DFT results

Calculations on B₃Zr₂ in #63 (-1% uniaxial strain along [001]) with HISS yield a calculated bandgap energy of 0.00 eV. Calculations on Ir₃MnO₈ in #166 with rev-vdW-DF2+SOC yield a calculated bandgap energy of 0.00 eV. With GLLB-SC, we obtain for germanium tetrabromide (GeBr₄) in #15 a calculated bandgap energy of 5.27 eV. With HSE06 hybrid DFT, we obtain for pyrite-type GeN₂ (-0.5% biaxial strain in the (001) plane) a calculated bandgap energy of 3.94 eV. Calculations on BaFeO₈S₂ in #164 (+1.5% uniaxial strain along [0001], other dimensions held) with DFT (PBEsol) yield a calculated bandgap energy of 0.00 eV. With HSE06 hybrid DFT, we obtain for KSnTe₂ in #140 a calculated bandgap energy of 0.00 eV. With PBE0, we obtain for carbon tetrachloride (CCl₄) in #36 a calculated bandgap energy of 7.01 eV. When unstrained HgSe (F-43m) is measured, the band gap is 0.0 eV (zero-gap material). With HSE06 hybrid DFT, we obtain for mercury selenide (HgSe) in #160 (on the lattice of CdSe) a calculated bandgap energy of 0.00 eV. With HSE06 hybrid DFT, we obtain for HfK₂Li₂S₄ in #12 (+1.12% shear strain between [010] and [001]) a calculated bandgap energy of 2.45 eV. Calculations on Cu₄STe₅Zr₂ in #8 (+1.5% biaxial strain in the (001) plane) with r2SCAN meta-GGA yield a calculated bandgap energy of 0.32 eV. Calculations on BiTi₇ in #139 (+3% biaxial strain in the (110) plane) with DFT-LDA yield a calculated bandgap energy of 0.00 eV. As measured, NbO2 (I41/a) has a band gap of 0.88 eV. With PBEsol+DMFT, we obtain for niobium dioxide (NbO₂) in #141 a calculated bandgap energy of 0.00 eV.